DFT results

Crystal & Space group & Case & Functional & Remark & Result \\
\hline
an adlayer of CHC on Rh(211) & - & 1.07 nm² cell & rev-vdW-DF2 & the surface itself rearranges & average formation energy per adsorbate at a coverage of 8.4 nm⁻², relative to gas-phase CH₄ and H₂ 2.48 eV; average formation energy per adsorbate at a coverage of 9.4 nm⁻², relative to gas-phase CH₄ and H₂ 2.59 eV; average formation energy per adsorbate at a coverage of 11.2 nm⁻², relative to gas-phase CH₄ and H₂ 2.98 eV \\
InGaZnO4 & P2/m & N on O's site next to Sn on In's site, Ga and Zn ordered in rows, charge 0, on the O site with 1 Ga at 1.94 Å and 3 In at 2.21 to 2.23 Å and the In site with 6 O at 2.17 to 2.23 Å & DFT (r2SCAN) & - & O Bader charge (one atom, 3.4 Å from the defect center) -1.31 e; average Bader charge of 2 In atoms 3.5 Å from the defect center 1.94 e; average Bader charge of 2 O atoms 3.7 Å from the defect center -1.30 e; average Bader charge of 2 In atoms 4.2 Å from the defect center 1.94 e; O Bader charge (one atom, 4.8 Å from the defect center) -1.30 e \\
OH-functionalized amorphous SiO₂ at 4.1 OH/nm² & - & etch step (*O)2Si(OH)2 + H2O(g) → (*O)Si(OH)3 + *OH (H2O breaking the Si-O back bond; once the site has reacted with 1 H2O), four-coordinate Si site, Si-O = 1.62/1.63/1.63/1.64 Å in the initial state, 1.63 Å bond dissociates, 1.45 nm² periodic cell & HSE06-D3(BJ)//r2SCAN+rVV10 & one patch of a glass that a learned potential made; one site of one small amorphous model; the surface is metastable, as it has a lower form & calculated E_gap (thin slab, incl. surface states, before reaction) 7.13 eV; slab valence band maximum (VBM) including surface states, relative to vacuum, before reaction -8.86 eV; lowest unoccupied orbital energy of the initial slab on the absolute vacuum scale -1.73 eV; calculated electronic band gap of the thin slab in the transition structure, with surface states included 6.89 eV; calculated Eg of the thin slab with adsorbed products, surface states included 7.25 eV \\
bare ruthenium(0001) & - & reaction Al(iBu)3 → C12H26Al* + H* (by C-H scission; Al(iBu)3 = triisobutylaluminium), 1.57 nm² supercell & optB88-vdW//r2SCAN+rVV10 & not checked against measurements & ΔEr for forming the adsorbed products from the non-interacting reactants, with the surface annealed -2.81 eV \\
SiMe3(NMe2) adsorbed on a free monolayer of h-BN & - & coverage 0.74 per nm², intact & r2SCAN+rVV10 & - & nearest nonbonded approach of adsorbate H to surface B 2.76 Å \\
Ni & Fm-3m & solute Cd on the (111) surface, unreconstructed, with the B step (close-packed, with a triangular microfacet), on the vicinal (332) surface with terraces 11.3 Å wide, one Cd per 7.3 Å of step, with Cd as an adatom on the terrace, in an fcc hollow & DFT-PBEsol & - & local magnetic moment on Cd 0.0 μB \\
hydroxylated (1̄11) face of monoclinic-phase HfO₂ bearing 2.3 terminal and 2.3 bridging OH groups per square nanometer & - & C atom (bonded to 3 H and C) of intact adsorbed Si(nPr)(OMe)3, surface concentration Γ = 0.76 nm⁻² & r2SCAN ΔSCF on r2SCAN+rVV10 geometries & not checked against measurements & core-level C 1s binding-energy shift (relative to C bonded to 3 H and C in gaseous Si(nPr)(OMe)3) -0.62 eV; initial-state part of the C 1s shift (relative to C bonded to 3 H and C in gaseous Si(nPr)(OMe)3) 0.28 eV; final-state (screening) part of the C 1s shift (relative to C bonded to 3 H and C in gaseous Si(nPr)(OMe)3) -0.90 eV \\
Ir(111) surface with a 1/4 ML (2×2) oxygen overlayer in fcc hollow sites & - & C atom (in C4F5; bonded to F and C, and to O of the surface) of reacted hexafluorobutadiene (split into F (on Ir) and C4F5 (on Ir and O)), surface concentration Γ = 0.98 nm⁻² & r2SCAN+rVV10 & other products may be lower & bond length d(C-F) 1.30 Å; d(C–C) 1.52 Å; length of the C-O bond to the substrate 1.22 Å; height h above the top non-H atom of the adsorbate-free slab 1.4 Å \\
Σ5 (110)/(7-10)[001] asymmetric tilt grain boundary in bcc Mo & - & - & PBEsol + Landauer transport & the same calculation in r2SCAN missed its lab check & area-specific resistance 1.01 fΩ m²; electron reflection coefficient R (mean), (110) side incidence 54.2 %; electron reflection coefficient R (mean), (71̄0) side incidence 56.9 %; Landauer G/A 0.5491 ×10¹⁵ S/m² \\
(0001) face of bare cobalt & - & ordered monolayer of the alcohol C8H18O (R-OH → RO* + ½ H2, R = octyl), Γ = 3.81 molecules nm⁻², 1/cell & BEEF-vdW on rev-vdW-DF2 geometries & this kind of calculation missed its lab check; such changes were mostly too negative & work function shift ΔΦ on coating -1.69 eV \\